Simulation summary

tetragonal CaPd$_2$Ag [I4/mmm]; r²SCAN; incompressibility: 95 GPa
tetragonal Pt$_{15}$AgSi$_8$ [I$\bar{4}$m2]; r²SCAN; calculated band gap: 0.0 eV
GeC6As2H18Cl4 [P21/c]; r2SCAN+rVV10; magnetic moment per atom: 0.0 Bohr magnetons per atom
rhombohedral Y$_2$PS [R$\bar{3}$m]; r²SCAN; calculated band gap: 0.0 eV